Relaxed structures from a DFT study of these cases:
- an O vacancy with added 2 H near the interface of orthorhombic Hf0.5Zr0.5O2(100) on amorphous SiO2
- an O vacancy near the interface of orthorhombic Hf0.5Zr0.5O2(100) on amorphous SiO2

They can include metastable forms and reference structures, such as a clean host or a free molecule. Learned potentials proposed many of the starting structures, and made any amorphous part.

A periodic cell (H2Hf25O173Si37Zr25, charge +4), relaxed in r2SCAN:
262
Lattice="11.3069 0 0 0.0483 11.343 0 0 0 25.8547" pbc="T T T"
O 2.887 6.029 0.049
O 11.192 10.275 0.007
O 6.737 1.069 0.1
O 9.319 1.852 0.192
O 0.381 6.795 0.224
O 4.942 7.668 0.166
O 7.276 8.854 0.243
O 2.457 10.949 0.332
O 4.895 4.133 0.354
Zr 2.43 1.847 0.937
Zr 9.133 4.112 0.896
Hf 1.113 5.013 0.947
Zr 11.317 8.599 1.147
Hf 3.569 9.348 1.061
Zr 4.645 5.862 1.234
Zr 6.856 10.717 1.249
Hf 5.92 2.785 1.308
Hf 10.472 0.613 1.403
Hf 8.243 7.394 1.364
O 4.27 1.593 1.735
O 8.818 10.74 1.718
O 10.941 3.696 1.787
O 6.594 6.209 1.825
O 1.886 8.441 1.85
O 0.955 1.085 2.43
O 7.7 3.322 2.374
O 2.047 3.398 2.431
O 5.345 10.08 2.376
O 8.912 5.607 2.546
O 9.934 7.924 2.517
O 3.186 5.578 2.588
O 4.189 7.906 2.63
O 6.505 1.028 2.703
O 11.064 10.231 2.656
O 0.711 6.137 2.889
O 5.299 4.029 2.971
O 7.516 8.659 2.952
O 3.033 10.712 2.976
O 9.805 1.634 3.066
Zr 4.626 0.509 3.585
Zr 0.286 2.848 3.58
Zr 7.075 5.113 3.604
Zr 2.453 7.327 3.585
Zr 9.295 9.693 3.682
Hf 5.68 8.582 3.928
Hf 1.28 10.88 3.947
Hf 7.97 1.819 3.977
Hf 3.45 4.077 3.976
Hf 10.32 6.302 3.978
O 3.515 1.985 4.422
O 10.359 4.242 4.482
O 5.84 6.52 4.461
O 1.283 8.786 4.485
O 8.119 11.105 4.485
O 0.543 1.28 5.011
O 7.328 3.557 5.028
O 9.612 8.087 5.031
O 5.096 10.333 4.993
O 2.792 5.812 5.109
O 1.703 3.561 5.21
O 8.493 5.831 5.187
O 3.97 8.078 5.248
O 10.748 10.379 5.247
O 6.204 1.3 5.294
O 9.205 2.01 5.729
O 4.701 4.245 5.707
O 0.211 6.504 5.712
O 6.997 8.807 5.651
O 2.503 11.069 5.694
Zr 2.341 1.801 6.248
Zr 9.164 4.071 6.241
Zr 0.108 8.624 6.231
Zr 6.898 10.894 6.233
Zr 4.611 6.333 6.253
Hf 8.159 7.423 6.544
Hf 10.416 0.634 6.578
Hf 5.887 2.875 6.625
Hf 1.401 5.123 6.638
Hf 3.683 9.673 6.572
O 4.18 1.711 7.145
O 11.005 3.952 7.146
O 6.467 6.224 7.104
O 8.728 10.832 7.136
O 1.958 8.541 7.15
O 0.879 1.117 7.604
O 9.924 7.95 7.627
O 5.436 10.237 7.606
O 7.671 3.426 7.696
O 3.181 5.655 7.759
O 8.829 5.678 7.802
O 11.087 10.204 7.811
O 6.589 1.157 7.941
O 2.06 3.376 7.908
O 4.324 7.974 7.858
O 7.562 8.581 8.314
O 9.824 1.716 8.419
O 5.273 3.93 8.438
O 0.801 6.24 8.389
O 3.106 10.787 8.394
Zr 7.02 5.166 8.841
Zr 9.252 9.761 8.844
Zr 4.8 0.647 8.899
Zr 0.247 2.878 8.937
Zr 2.539 7.433 8.854
Hf 10.223 6.428 9.128
Hf 1.251 10.794 9.117
Hf 5.749 8.756 9.211
Hf 8 1.909 9.301
Hf 3.41 4.027 9.366
O 10.32 4.351 9.743
O 5.792 6.629 9.661
O 1.208 8.733 9.675
O 8.28 11.257 9.938
O 3.595 1.953 9.981
O 0.674 1.159 10.139
O 9.643 8.181 10.243
O 5.275 10.488 10.183
O 7.396 3.697 10.404
O 8.438 5.995 10.377
O 10.734 10.395 10.372
O 2.775 5.843 10.461
O 3.942 8.212 10.534
O 6.27 1.458 10.611
O 1.64 3.536 10.568
O 7.014 8.905 10.97
O 9.287 2.233 11.139
O 4.727 4.295 11.082
O 11.163 6.507 11.087
O 2.285 10.714 11.228
Zr 4.68 6.387 11.275
Zr 9.181 4.313 11.438
Zr 0.105 8.675 11.406
Zr 2.238 1.547 11.455
Zr 6.806 10.939 11.636
Hf 10.119 0.469 11.684
Hf 8.253 7.554 11.83
Hf 6.083 3.004 12.024
Hf 1.295 5.658 12.015
O 6.505 6.267 12.187
O 1.805 7.792 12.223
Hf 3.314 9.307 12.324
O 11.037 4.204 12.495
O 8.567 11.117 12.544
O 0.377 1.619 12.679
O 9.879 8.246 12.901
O 3.432 1.123 13.018
O 8.886 5.825 13.017
O 11.102 10.343 12.971
O 5.009 10.354 13.022
O 6.111 1.169 13.1
O 2.091 3.523 13.174
O 7.632 3.735 13.247
O 4.579 7.49 13.155
Si 0.484 3.074 13.332
O 4.81 3.374 13.538
Si 6.117 7.112 13.588
O 7.232 8.237 13.565
Si 4.747 0.497 13.706
Si 10.338 9.346 14.006
Si 7.905 5.117 14.1
O 1.091 5.886 14.053
Si 3.426 3.697 14.192
O 2.584 9.661 14.162
O 3.494 5.261 14.611
O 6.569 5.921 14.647
O 11.262 3.02 14.844
O 0.192 8.707 14.95
O 9.153 9.764 15.053
Si 2.188 6.031 15.208
Si 1.761 8.96 15.336
O 4.656 0.689 15.359
O 3.011 2.748 15.46
O 8.796 5.023 15.516
O 2.433 7.528 15.72
O 0.294 0.572 15.991
Si 11.115 2.078 16.112
Si 4.128 1.918 16.276
O 9.484 1.942 16.412
O 5.366 2.998 16.521
O 1.944 5.129 16.594
Si 9.37 5.997 16.648
O 9.207 7.562 16.566
Si 9.062 9.201 16.566
O 1.646 9.824 16.739
O 10.809 5.528 17.174
Si 0.402 10.749 17.16
O 0.381 2.986 17.333
O 7.636 9.495 17.337
O 10.293 9.934 17.349
Si 0.736 4.557 17.415
Si 8.482 1.83 17.578
O 3.545 1.607 17.783
O 7.631 3.133 17.778
Si 6 3.553 17.872
H 8.489 4.482 18.005
O 8.552 5.465 18.087
O 6.03 5.142 18.158
O 0.493 0.325 18.503
O 8.372 0.663 18.564
Si 6.992 9.055 18.782
O 7.311 7.476 18.913
Si 7.176 5.924 19.016
O 5.485 2.694 19.105
O 1.113 4.515 19.117
O 5.418 9.158 19.156
Si 4.066 1.915 19.305
H 1.614 3.693 19.374
O 1.412 7.08 19.582
O 0.768 9.571 19.835
O 7.786 9.895 19.919
Si 0.314 11.091 20.008
O 4.386 0.581 20.101
Si 8.535 11.293 20.087
O 3.13 2.897 20.252
O 7.423 5.264 20.429
Si 1.364 5.693 20.368
O 10.068 11.126 20.403
Si 1.595 8.411 20.537
O 3.149 8.819 20.574
Si 4.757 8.906 20.651
O 2.793 5.311 20.931
O 1.043 0.591 21.106
O 7.851 1.007 21.071
O 5.139 4.311 21.183
O 5.35 7.55 21.308
Si 3.598 4.011 21.448
O 0.247 5.617 21.506
Si 4.625 0.269 21.697
Si 6.602 4.688 21.733
O 5.198 10.096 21.658
O 0.881 8.08 21.949
O 7.365 3.355 22.171
O 3.24 0.428 22.435
O 5.667 1.305 22.365
Si 7.214 1.762 22.351
Si 1.673 0.725 22.595
Si 0.41 6.724 22.755
O 6.481 5.816 22.859
Si 5.499 7.116 22.889
O 3.358 3.74 23.003
O 1.394 2.218 23.134
O 4.08 6.794 23.547
O 10.365 6.741 23.605
O 1.163 10.968 23.637
O 8.029 1.393 23.686
O 1.638 6.36 23.698
O 6.212 8.301 23.726
Si 2.51 2.903 24.143
Si 2.83 7.029 24.609
O 3.325 1.769 24.92
O 2.655 8.544 25.124
Si 7.931 1.897 25.218
Si 10.199 6.44 25.228
Si 5.895 8.716 25.247
Si 1.135 11.114 25.242
O 1.884 3.621 25.485
O 10.708 4.809 25.486
O 7.458 3.405 25.565
O 5.218 10.137 25.619
O 0.603 1.245 25.755
O 8.649 5.893 25.775
O 9.701 7.98 25.812

A periodic cell (H2Hf25O173Si37Zr25, charge +4), relaxed in r2SCAN:
262
Lattice="11.3069 0 0 0.0483 11.343 0 0 0 25.8547" pbc="T T T"
O 2.896 6.045 0.033
O 6.773 1.083 0.085
O 9.346 1.889 0.228
O 0.392 6.803 0.224
O 4.945 7.692 0.164
O 7.285 8.864 0.25
O 4.894 4.135 0.369
O 2.491 10.973 0.352
Zr 2.457 1.865 0.924
Zr 9.152 4.128 0.921
Hf 1.129 5.019 0.938
Zr 11.338 8.613 1.136
Hf 3.586 9.361 1.074
Zr 4.656 5.88 1.221
Zr 6.877 10.737 1.244
Hf 5.942 2.797 1.315
Hf 10.503 0.622 1.4
Hf 8.257 7.407 1.371
O 4.293 1.594 1.731
O 8.842 10.748 1.711
O 10.966 3.712 1.799
O 6.603 6.216 1.829
O 1.901 8.45 1.858
O 0.981 1.096 2.429
O 7.722 3.332 2.392
O 2.071 3.409 2.427
O 5.371 10.091 2.379
O 9.958 7.934 2.515
O 3.214 5.587 2.587
O 8.924 5.621 2.559
O 4.207 7.918 2.636
O 6.529 1.04 2.698
O 11.088 10.241 2.651
O 0.733 6.143 2.894
O 5.322 4.021 2.986
O 7.537 8.662 2.963
O 3.056 10.712 2.988
O 9.832 1.637 3.072
Zr 4.649 0.518 3.585
Zr 0.31 2.855 3.582
Zr 7.087 5.121 3.612
Zr 2.468 7.333 3.587
Zr 9.317 9.701 3.679
Hf 5.697 8.592 3.931
Hf 1.3 10.887 3.948
Hf 7.994 1.826 3.98
Hf 3.47 4.082 3.976
Hf 10.34 6.311 3.979
O 3.528 1.987 4.425
O 10.38 4.247 4.489
O 5.855 6.528 4.467
O 1.3 8.793 4.49
O 8.134 11.11 4.485
O 0.561 1.285 5.017
O 7.348 3.562 5.039
O 9.628 8.094 5.03
O 5.11 10.341 4.996
O 2.807 5.816 5.107
O 1.723 3.565 5.221
O 8.511 5.836 5.192
O 10.765 10.386 5.246
O 6.217 1.306 5.291
O 3.986 8.084 5.256
O 9.222 2.013 5.737
O 4.718 4.25 5.71
O 0.227 6.509 5.717
O 7.01 8.814 5.658
O 2.515 11.075 5.706
Zr 9.182 4.077 6.244
Zr 0.123 8.63 6.231
Zr 6.912 10.9 6.235
Zr 2.354 1.803 6.255
Zr 4.622 6.337 6.256
Hf 8.17 7.428 6.543
Hf 10.434 0.637 6.581
Hf 5.905 2.879 6.626
Hf 1.413 5.126 6.644
Hf 3.696 9.678 6.576
O 6.479 6.226 7.109
O 8.746 10.834 7.136
O 4.191 1.72 7.156
O 11.02 3.952 7.159
O 1.972 8.546 7.154
O 0.894 1.118 7.617
O 9.934 7.953 7.624
O 5.446 10.245 7.608
O 7.688 3.426 7.704
O 3.191 5.658 7.752
O 8.838 5.679 7.802
O 11.104 10.207 7.814
O 6.604 1.16 7.936
O 2.065 3.375 7.936
O 4.334 7.98 7.869
O 7.572 8.585 8.317
O 9.846 1.711 8.43
O 5.287 3.929 8.442
O 0.813 6.248 8.395
O 3.118 10.79 8.415
Zr 7.031 5.167 8.843
Zr 9.266 9.758 8.844
Zr 4.814 0.656 8.906
Zr 2.551 7.44 8.858
Zr 0.257 2.873 8.957
Hf 10.231 6.426 9.123
Hf 1.26 10.796 9.125
Hf 5.761 8.762 9.216
Hf 8.012 1.911 9.302
Hf 3.426 4.022 9.374
O 10.33 4.346 9.745
O 5.811 6.636 9.663
O 1.225 8.741 9.682
O 8.287 11.255 9.931
O 3.596 1.944 10.018
O 0.712 1.161 10.169
O 9.656 8.173 10.236
O 5.302 10.498 10.178
O 7.411 3.696 10.415
O 2.802 5.846 10.428
O 8.447 5.989 10.377
O 10.749 10.39 10.374
O 6.281 1.468 10.597
O 1.658 3.58 10.63
O 3.963 8.22 10.566
O 7.027 8.907 10.973
O 9.307 2.226 11.138
O 4.744 4.295 11.068
O 11.156 6.482 11.085
Zr 4.692 6.383 11.269
O 2.306 10.695 11.308
Zr 9.19 4.309 11.444
Zr 0.116 8.652 11.413
Zr 2.279 1.494 11.513
Zr 6.823 10.945 11.622
Hf 10.143 0.464 11.682
Hf 8.246 7.544 11.825
Hf 1.299 5.585 11.947
Hf 6.092 3.012 12.03
O 6.512 6.251 12.189
O 1.805 7.752 12.198
Hf 3.309 9.239 12.403
O 11.047 4.151 12.484
O 8.587 11.115 12.53
O 0.394 1.585 12.723
O 9.848 8.264 12.88
O 8.896 5.815 13.03
O 5.017 10.323 13.047
O 11.124 10.327 12.977
O 3.46 1.099 13.096
O 6.119 1.168 13.07
O 4.569 7.437 13.174
Si 0.507 3.053 13.344
O 2.114 3.456 13.268
O 7.649 3.725 13.259
O 4.819 3.449 13.532
Si 6.117 7.086 13.596
O 7.224 8.217 13.572
Si 4.8 0.466 13.734
O 1.072 5.81 13.983
Si 10.299 9.357 13.993
Si 7.909 5.11 14.112
Si 3.457 3.659 14.281
O 2.587 9.413 14.275
O 6.561 5.897 14.651
O 3.416 5.188 14.828
O 11.22 3.016 14.853
O 0.094 8.651 14.955
O 9.122 9.866 15.003
Si 2.004 5.851 15.275
O 4.821 0.653 15.38
Si 1.65 8.804 15.42
O 3.171 2.663 15.532
O 8.778 5.069 15.553
Si 10.747 1.954 15.909
O 2.131 7.317 15.927
O 0.223 0.593 16.029
O 9.143 1.697 16.079
Si 4.344 1.887 16.317
O 1.557 4.715 16.483
O 9.041 7.679 16.47
Si 8.943 9.319 16.512
O 5.573 2.986 16.555
Si 9.243 6.14 16.656
O 1.533 9.776 16.752
O 10.71 5.755 17.211
Si 0.325 10.739 17.184
O 7.513 9.603 17.264
O 10.188 9.977 17.345
O 10.707 3.005 17.357
Si 0.311 4.483 17.41
Si 8.926 2.179 17.591
O 3.791 1.548 17.821
O 7.869 3.347 17.822
Si 6.193 3.599 17.897
H 8.451 4.661 18.075
O 8.515 5.668 18.134
O 6.069 5.197 18.193
O 0.471 0.305 18.525
O 8.868 1.052 18.657
Si 6.924 9.223 18.751
O 7.291 7.647 18.974
O 5.708 2.721 19.136
O 0.799 4.374 19.08
Si 7.142 6.082 19.069
O 5.356 9.213 19.175
Si 4.315 1.885 19.33
H 1.244 3.528 19.31
O 1.3 6.96 19.545
O 7.681 10.253 19.74
O 0.83 9.519 19.763
Si 8.618 0.141 20.028
Si 0.33 11.015 20.021
O 4.673 0.549 20.107
O 3.312 2.771 20.277
Si 1.232 5.579 20.34
O 7.416 5.397 20.473
Si 1.558 8.304 20.479
O 3.127 8.631 20.539
O 10.095 10.946 20.459
Si 4.717 8.86 20.654
O 2.666 5.126 20.799
O 1.063 0.532 21.107
O 8.048 1.166 21.087
O 5.114 4.442 21.158
O 5.383 7.529 21.299
Si 3.615 3.964 21.407
O 0.181 5.548 21.535
Si 4.72 0.243 21.713
Si 6.581 4.757 21.741
O 5.075 10.012 21.73
O 0.812 8.028 21.885
O 7.305 3.406 22.178
O 3.309 0.562 22.353
O 5.821 1.181 22.422
Si 7.306 1.807 22.36
Si 1.732 0.738 22.571
Si 0.379 6.698 22.746
O 6.465 5.834 22.919
Si 5.499 7.142 22.897
O 3.378 3.75 22.978
O 1.406 2.226 23.108
O 4.06 6.856 23.531
O 10.348 6.734 23.613
O 1.282 10.973 23.636
O 8.139 1.49 23.698
O 1.628 6.382 23.68
O 6.221 8.326 23.729
Si 2.523 2.917 24.118
Si 2.815 7.057 24.601
O 3.335 1.782 24.901
O 2.635 8.565 25.139
Si 7.97 1.933 25.234
Si 10.204 6.447 25.238
Si 5.905 8.738 25.249
Si 1.184 11.124 25.238
O 1.899 3.637 25.463
O 10.718 4.816 25.495
O 7.472 3.429 25.599
O 5.232 10.158 25.626
O 0.631 1.252 25.747
O 8.661 5.903 25.793
O 9.712 7.993 25.815
O 11.232 10.286 25.845

A periodic cell (H2Hf25O173Si37Zr25, charge +4), relaxed in r2SCAN:
262
Lattice="11.3069 0 0 0.0483 11.343 0 0 0 25.8547" pbc="T T T"
O 2.901 6.012 0.035
O 11.244 10.266 0.007
O 6.777 1.071 0.085
O 9.35 1.867 0.204
O 0.403 6.792 0.224
O 4.966 7.661 0.165
O 7.298 8.847 0.238
O 4.908 4.12 0.369
O 2.503 10.945 0.364
Zr 2.464 1.853 0.925
Zr 9.151 4.118 0.911
Hf 1.133 4.997 0.92
Hf 3.606 9.331 1.052
Zr 4.668 5.857 1.23
Zr 0.039 8.597 1.155
Zr 6.883 10.719 1.236
Hf 5.958 2.784 1.316
Hf 10.505 0.617 1.4
Hf 8.266 7.401 1.378
O 4.3 1.593 1.731
O 8.847 10.743 1.715
O 10.964 3.706 1.792
O 6.612 6.212 1.834
O 1.917 8.444 1.852
O 0.985 1.1 2.432
O 7.73 3.332 2.389
O 2.076 3.418 2.419
O 5.371 10.095 2.37
O 9.958 7.935 2.528
O 3.231 5.595 2.607
O 8.933 5.621 2.565
O 4.218 7.923 2.64
O 6.538 1.037 2.705
O 11.094 10.241 2.663
O 0.741 6.151 2.899
O 5.33 4.027 2.985
O 7.539 8.673 2.959
O 3.062 10.724 3.009
O 9.836 1.639 3.071
Zr 4.649 0.522 3.585
Zr 0.316 2.862 3.581
Zr 7.095 5.126 3.619
Zr 2.477 7.34 3.591
Zr 9.322 9.708 3.688
Hf 5.704 8.602 3.937
Hf 8.001 1.832 3.987
Hf 3.48 4.092 3.988
Hf 10.352 6.315 3.988
Hf 1.306 10.897 3.958
O 3.539 2 4.43
O 10.389 4.254 4.494
O 5.869 6.54 4.477
O 1.308 8.802 4.498
O 8.149 11.119 4.499
O 0.569 1.301 5.024
O 7.357 3.573 5.043
O 9.639 8.106 5.042
O 5.124 10.353 5.002
O 2.817 5.832 5.127
O 1.732 3.581 5.227
O 8.522 5.848 5.208
O 6.237 1.32 5.312
O 3.998 8.099 5.264
O 10.771 10.4 5.263
O 9.234 2.031 5.742
O 4.731 4.269 5.719
O 0.234 6.522 5.73
O 7.026 8.829 5.666
O 2.521 11.09 5.718
Zr 0.133 8.646 6.244
Zr 6.924 10.913 6.246
Zr 2.364 1.82 6.262
Zr 9.19 4.092 6.255
Zr 4.636 6.357 6.269
Hf 10.444 0.658 6.594
Hf 5.914 2.898 6.641
Hf 8.187 7.445 6.559
Hf 3.707 9.695 6.585
Hf 1.427 5.146 6.658
O 6.492 6.255 7.125
O 4.202 1.74 7.158
O 11.028 3.982 7.167
O 1.982 8.562 7.17
O 8.752 10.868 7.165
O 0.902 1.147 7.63
O 9.947 7.982 7.646
O 5.457 10.268 7.619
O 7.693 3.458 7.716
O 3.206 5.683 7.786
O 8.856 5.707 7.83
O 11.115 10.231 7.833
O 2.075 3.407 7.944
O 4.347 8.004 7.879
O 6.61 1.188 7.972
O 7.587 8.62 8.331
O 9.845 1.759 8.436
O 0.825 6.272 8.412
O 3.128 10.815 8.412
O 5.293 3.959 8.456
Zr 4.811 0.683 8.917
Zr 7.039 5.2 8.865
Zr 2.558 7.46 8.875
Zr 9.281 9.791 8.862
Zr 0.262 2.911 8.962
Hf 1.276 10.832 9.146
Hf 10.249 6.46 9.154
Hf 5.774 8.793 9.226
Hf 8.018 1.957 9.325
Hf 3.432 4.06 9.396
O 5.825 6.674 9.688
O 1.234 8.764 9.708
O 10.366 4.397 9.779
O 3.605 1.984 10
O 8.34 11.312 9.994
O 0.677 1.198 10.177
O 5.306 10.53 10.198
O 9.67 8.209 10.262
O 7.424 3.74 10.435
O 8.464 6.029 10.399
O 10.757 10.422 10.389
O 2.783 5.878 10.511
O 6.295 1.506 10.642
O 1.671 3.562 10.633
O 3.966 8.249 10.553
O 7.054 8.966 10.988
O 9.328 2.296 11.145
O 4.759 4.336 11.084
O 11.178 6.536 11.148
O 2.309 10.765 11.226
Zr 4.698 6.422 11.298
Zr 0.117 8.709 11.431
Zr 2.24 1.618 11.49
Zr 9.218 4.361 11.468
Hf 10.131 0.524 11.677
Zr 6.833 10.998 11.655
Hf 8.257 7.588 11.849
Hf 6.1 3.06 12.064
Hf 1.314 5.713 12.102
O 6.525 6.289 12.211
O 1.818 7.84 12.263
Hf 3.333 9.37 12.307
O 11.047 4.252 12.61
O 8.577 11.25 12.614
O 0.373 1.677 12.739
O 9.853 8.331 12.919
O 3.456 1.183 13.029
O 8.911 5.873 13.042
O 5.03 10.402 13.015
O 11.1 10.415 12.977
O 6.124 1.226 13.128
O 4.59 7.486 13.189
O 2.083 3.571 13.315
O 7.675 3.765 13.278
Si 0.484 3.111 13.447
O 4.797 3.472 13.549
Si 6.136 7.123 13.621
O 7.229 8.271 13.584
Si 4.76 0.537 13.718
Si 10.323 9.434 14.013
Si 7.958 5.145 14.136
O 1.152 5.94 14.15
O 2.556 9.803 14.106
Si 3.446 3.74 14.306
O 6.62 5.942 14.678
O 3.514 5.274 14.817
O 0.184 8.772 14.931
O 11.214 2.985 14.971
O 9.145 9.914 15.068
Si 2.236 6.139 15.317
Si 1.765 9.065 15.274
O 4.702 0.696 15.362
H 8.56 0.757 15.352
O 3.081 2.755 15.55
O 8.883 5.032 15.534
O 2.521 7.682 15.642
O 8.927 1.502 15.873
O 0.047 0.475 15.97
Si 10.68 1.901 15.985
Si 4.228 1.92 16.322
O 8.922 7.609 16.369
O 5.473 2.992 16.531
Si 8.965 9.228 16.54
Si 9.355 6.113 16.623
O 1.634 9.885 16.696
O 1.991 5.508 16.853
O 10.88 6.126 17.096
Si 0.325 10.685 17.159
O 7.568 9.544 17.335
O 10.289 2.533 17.438
O 10.266 9.785 17.362
Si 8.776 1.943 17.565
O 7.782 3.179 17.731
O 3.708 1.545 17.82
Si 6.161 3.543 17.865
Si 0.852 5.687 17.93
H 8.576 4.492 17.957
O 6.165 5.148 18.141
O 8.681 5.485 18.093
O 0.477 0.224 18.502
O 8.503 0.717 18.498
Si 6.967 9.053 18.786
O 0.631 4.462 18.995
Si 7.287 5.931 19.031
O 7.446 7.501 18.96
O 5.642 2.707 19.119
O 5.381 8.978 19.106
Si 4.264 1.851 19.326
O 1.152 6.717 19.354
O 0.841 9.398 19.682
O 7.615 10.041 19.889
O 4.653 0.475 20.035
Si 0.312 10.907 19.973
Si 8.581 11.323 19.987
Si 1.538 8.128 20.314
O 3.122 8.257 20.277
O 10.057 10.83 20.316
O 3.336 2.696 20.358
Si 1.073 5.228 20.364
O 7.468 5.241 20.448
Si 4.674 8.646 20.552
O 2.566 5.068 20.839
O 8.09 1.08 21.044
O 1.018 0.355 21.125
O 5.056 4.506 21.126
O 5.403 7.41 21.291
Si 3.59 3.936 21.41
Si 4.664 0.105 21.627
O 0.086 5.392 21.595
O 4.825 9.847 21.609
Si 6.551 4.672 21.701
O 0.82 7.811 21.705
O 7.135 3.251 22.128
O 3.303 0.53 22.314
Si 7.277 1.66 22.315
O 5.867 0.881 22.367
Si 1.724 0.668 22.553
Si 0.381 6.592 22.727
O 6.511 5.75 22.893
Si 5.532 7.053 22.893
O 3.381 3.717 22.988
O 1.406 2.165 23.08
O 4.095 6.772 23.541
O 10.371 6.741 23.612
O 8.115 1.444 23.676
O 1.645 6.36 23.66
O 6.233 8.262 23.714
O 1.304 10.923 23.654
Si 2.514 2.868 24.101
Si 2.841 7.012 24.592
O 3.325 1.743 24.9
O 2.675 8.525 25.119
Si 7.97 1.911 25.21
Si 10.215 6.445 25.238
Si 5.922 8.701 25.231
Si 1.198 11.1 25.25
O 1.889 3.606 25.443
O 10.723 4.808 25.48
O 7.482 3.411 25.585
O 5.246 10.124 25.603
O 0.64 1.229 25.749
O 8.671 5.899 25.794
O 9.725 7.984 25.824
